Computed values

RPBE on rescaled rev-vdW-DF2 geometries predicts that C-doped Nb(110) (one substitutional C in the topmost layer) (C moves off-site on relaxation) (remark: the same calculation in rev-vdW-DF2 missed its lab check on pure metals) has a reaction energy for C substitution on the Nb site, consuming CH4(g) and producing 2 H2(g) and Nb(s) of 1.72 eV and a seg. energy (ref. like site at depth 4.6 Å, negative favors this site) of -1.50 eV.
RPBE on rescaled rev-vdW-DF2 geometries gives Cl in place of one Mo atom in the top plane of the Mo(100) surface (Cl relaxes off the site) (remark: the same calculation in rev-vdW-DF2 missed its lab check on pure metals; run without spin, though it may be magnetic; metastable, as the impurity lies lower away from the site) an E_f(Cl_Mo) vs. HCl(g) − 0.5 H2(g) and solid Mo of -0.60 eV and a seg. energy (ref. like site at depth 4.6 Å, negative favors this site) of -5.29 eV.
BEEF-vdW on rescaled rev-vdW-DF2 geometries predicts that a substitutional Mg impurity at a lattice site 4.7 Å beneath the (111) surface of Al (remark: the same calculation in rev-vdW-DF2 missed its lab check on pure metals) has an E_f(Mg_Al) with respect to solid Mg and Al of 0.15 eV.
RPBE on rescaled rev-vdW-DF2 geometries gives H substituting for one Si atom at a depth of 0.6 Å in Co/Si-terminated CoSi(100) (H sits at the side of the vacancy, whose formation is included) (remark: the same calculation in rev-vdW-DF2 missed its lab check on pure metals; the clean slab may be magnetic) a substitution energy (H taken from gaseous ½ H2, Si returned to solid Si) of 1.94 eV.
r2SCAN+rVV10 on rescaled rev-vdW-DF2 geometries predicts that Pt-doped stepped Rh(211) (one dopant atom on the Rh site 2.2 Å below the surface) (remark: the same calculation in rev-vdW-DF2 missed its lab check on pure metals; the slab may have a lower magnetic state) has an E_f(Pt_Rh) with respect to solid Pt and Rh of -0.06 eV and a seg. energy (ref. like site at depth 4.5 Å, negative favors this site) of 0.02 eV.
BEEF-vdW on rescaled rev-vdW-DF2 geometries predicts that the C_Si defect 3.4 Å beneath the Si/Ti-terminated (210) surface of TiSi (axes b < c < a) (remark: the same calculation in rev-vdW-DF2 missed its lab check on pure metals) has a reaction energy for C substitution on the Si site, consuming CH4(g) and producing 2 H2(g) and Si(s) of 2.84 eV and a seg. energy (ref. like site at depth 5.0 Å, negative favors this site) of -0.20 eV.
rev-vdW-DF2 predicts that a substitutional P impurity at a lattice site 2.2 Å beneath the (111) surface of Ir (remark: this method missed its lab check on pure metals) has a ΔE for host + PH3(g) → host with P in place of one Ir + 3/2 H2(g) + Ir(s) of 0.53 eV and a seg. energy (ref. like site at depth 4.4 Å, negative favors this site) of -0.51 eV.
RPBE on r2SCAN geometries predicts that Cu at an W site in a-W39Si23N38 (site-averaged) (remark: not checked against measurements; a learned potential made the glass) has a substitutional defect formation energy (bulk Cu and bulk W reservoirs) of 0.38 eV.